Computed values

Zr3Si3N8 in R-3m / GGA-PBEsol / mean atomic volume 10.8 Å³/atom